Computed values

The N–vacancy complex (N_O–Vac_Mg) in magnesia (MgO) (charge -1, spin 1, about C2v symmetry, nucleus: O with 6 Mg at 2.10 to 2.11 Å, 5.93 Å from the atom with the most spin, mean of 2 alike) was studied in DD-PBE0 on HSE06 geometries, where its isotropic ¹⁷O HFCC equals -0.18 MHz, its anisotropic ¹⁷O hyperfine coupling constant b (A∥ = a + 2b) equals -0.17 MHz, its quadrupolar coupling constant χ of oxygen-17 equals -0.14 MHz and its integrated spin magnetization in the atom's Voronoi volume equals 0.001 electrons.
The vacancy–H complex (Vac_O–Hᵢ) in θ-aluminium oxide (charge 0, spin 1/2, on the O site with 3 Al at a mean 1.79 Å, about Cs symmetry, nucleus: O with 4 Al at 1.80 to 1.99 Å, 1.8 Å from the atom with the most spin, mean of 2 alike) was studied in HSE06 (remark: this charge is never the stable one), where its isotropic ¹⁷O HFCC equals -46.0 MHz, its anisotropic ¹⁷O hyperfine coupling constant b (A∥ = a + 2b) equals -5.33 MHz, its quadrupolar coupling constant χ of oxygen-17 equals -0.82 MHz, its η_Q equals 0.42, its integrated spin magnetization in the atom's Voronoi volume equals 0.041 electrons and its site-projected net spin of s character (PAW sphere) equals 0.005 electrons.